{"compound": "monoclinic MgAgGaTe3", "space_group": "#8", "method": "PET-MAD-S 1.6 (machine-learned potential)", "bulk elastic modulus [GPa]": 41}